DFT results

cubic perovskite PbTiO3 by RPBE (remark: doubtful) → me* 0.73 m₀
cubic ZnIn2S4 by GLLB-SC → me* 0.16 m₀
BaTiO3 (Pm-3m), on the lattice of PbTiO3 by PBEsol → me* 0.54 m₀; vs observed: unstrained BaTiO3 (P4mm): electron mass = 6.5 m_e
ScGa2BP4 (Pm) by RPBE (remark: doubtful) → me* 0.50 m₀
KSn4P3O12 (R3c), +2.4% biaxial strain in the (0001) plane by PBE (remark: doubtful: the cells may differ in a second way, such as a distortion that only some of them made, so their differences needn't come from the stated change) → me* 1.42 m₀
Zn4InGaO7 (P6_3/mmc) by PBE → me* 0.16 m₀
alpha-SnSe (Pnma), (100) in-plane biaxial strain of -1.2% by rev-vdW-DF2 (remark: doubtful) → me* 0.19 m₀
Pb2HfTiO6 (P4mm), (001) in-plane biaxial strain of -0.8% by PBEsol → me* 0.82 m₀
Tl2Te5 (I4/m) by PBE (remark: doubtful) → me* 0.14 m₀
GeO (Cmc2_1) by GLLB-SC → me* 0.42 m₀
PbTi2SiO8 (P3m1), at 4 gigapascals by rVV10 → me* 0.86 m₀
ZrGeSi2O8 (C2), -4.5% biaxial strain in the (100) plane by GLLB-SC → me* 0.73 m₀
Zr2Si3C5 (P3m1) by SCAN (remark: doubtful) → me* 1.77 m₀
GeWO5 (I4mm) by PBE (remark: doubtful) → me* 1.12 m₀
alpha-Si3N4 (P31c), +1% biaxial strain in the (0001) plane by PBE → me* 0.73 m₀; vs observed: Si3N4 (amorphous): electron mass = 0.5 m_e (film, approximate value)
In5AlP4As2 (Cm) by PBE → me* 0.05 m₀
BaTi2SnO6 (Fm-3m) by PBEsol → me* 0.59 m₀
BN (P-6m2), (0001) plane strained biaxially by +2%, remaining dimensions unchanged by GFN1-xTB (tight binding) (remark: doubtful) → me* 1.58 m₀
Si2N2O (Cmc21), +3% biaxial strain in the (100) plane by PBEsol → me* 0.45 m₀
TaNbS5 (Pmm2) by PBE (remark: doubtful: it relaxed to a cell whose proportions differ from the given one's by over 8%) → me* 0.84 m₀
Ga5Al3N8 (Cm), (001) in-plane biaxial strain of +2.4% by RPBE → me* 0.21 m₀
SnGePCl, sheet, +0.75% biaxial strain in its plane by PBEsol (remark: doubtful: the k-points may have missed a band edge, or a crossing of bands) → me* 0.52 m₀
LaScAl2O6 (I-42m) by PBEsol → me* 1.32 m₀
brannerite-type CdV2O6 (C2/m), (010) in-plane biaxial strain of +1% by r2SCAN+rVV10 → me* 1.70 m₀
MgZn3O4 (Cm) by PBE+D3 → me* 0.20 m₀
Sn2GeSi3N8 (Pm) by LDA → me* 0.36 m₀
MgZnO2 (R3m), (0001) in-plane biaxial strain of -1.2% by LDA → me* 0.26 m₀
Sn2CdS3 (P-3m1) by mBJ (remark: doubtful) → me* 0.24 m₀
HfGe2Si3N8 (Pm), (100) in-plane biaxial strain of +0.8% by PBEsol → me* 0.41 m₀
Al7Te10 (R32) by PBEsol → me* 0.77 m₀
MgCdZn2S4 (P3m1), (0001) plane strained biaxially by +1.5%, remaining dimensions unchanged by mBJ → me* 0.29 m₀
thortveitite-type In2Si2O7, (100) in-plane biaxial strain of -1.5% by LDA → me* 0.37 m₀